* H-transfer step from adsorbed CH3CHO to the Ru(10-15) surface, CH3CHO* → CH3CO* + H*: rev-vdW-DF2 (remark: this method missed its lab check) energy barrier for the surface reaction from the adsorbed initial state 0.15 eV, transition-state energy referenced to the vapour-phase reactant -1.62 eV
* scission of surface-bound Mo(C2H5)F4 into surface-bound MoF4 and C2H5 on Mo(110): optB88-vdW//rev-vdW-DF2 (remark: the same calculation in rev-vdW-DF2 missed its lab check; DFT didn't follow the whole path) energy barrier for the surface reaction from the adsorbed initial state 0.19 eV